Computed values

r²SCAN+rVV10 gives the reaction Zr(tfac)* + F* + Htfac(g) → Zr(tfac)2* + HF(g) (tfac = trifluoroacetylacetonate) at a top Zr atom (originally bonded to 6 F) on β-ZrF4(100) slab (periodic surface cell, 1.54 nm² in area) (remark: not checked against measurements; a state may be metastable; crowded by its periodic images) a reaction energy of the ligand's uptake of -0.11 eV.